DFT results

| Formula | Case | Theory | Remark | d$_{min}$(Ni–Al) [angstrom] | Maximum bond distance r$_{max}$(Ni–Al) [angstrom] | Shortest Ni–Ni bond length [angstrom] | Longest Ni–Ni bond length [angstrom] | Bond length between surface Ni and adsorbate Si [angstrom] | Bond length between surface Ni and adsorbate I [angstrom] |
|---|---|---|---|---|---|---|---|---|---|
| bare NiAl(110) | surface Ni atom (bonded to 6 Al and 4 Ni, and to Si and I of the adsorbate; 0.1 Å above the adsorbate-free surface's top heavy atom) beside reacted SiI4 (split into Si (on Al and Ni) and 4 × I (on Al and Ni)), coverage 1.08 per nm² | r²SCAN+rVV10 | other products may be lower | 2.44 | 2.59 | 2.84 | 2.98 | 2.41 | 2.69 |